{"compound": "the reaction Ru(cymene)(chd)* → Ru(chd)* + cymene* on Ru(0001) precovered with 3.8 NH per nm²", "system": "1.59 nm² cell, chd: 1,3-cyclohexadiene, cymene: p-cymene", "method": "RPBE//rev-vdW-DF2", "remark": "the clean surface's value is doubtful; DFT didn't follow the whole path; the saddle is mainly another motion than the bond's breaking; it binds differently on the clean surface", "ΔΔE_TS (covered − clean, each vs. gas phase) [eV]": 0.81}
{"compound": "the reaction Ir(EtCp)(cod)* → Ir(cod)* + (EtCp)* on Ir(111) precovered with 5.6 CO per nm²", "system": "1.61 nm² cell, cod: 1,5-cyclooctadiene", "method": "optB88-vdW//rev-vdW-DF2", "remark": "the same calculation in rev-vdW-DF2 missed its lab check on clean surfaces' barriers; the barrier may be too high, as the path starts above the reactants' lowest state; DFT didn't follow the whole path; the clean surface's value is doubtful", "ΔΔE_TS (covered − clean, each vs. gas phase) [eV]": 0.27}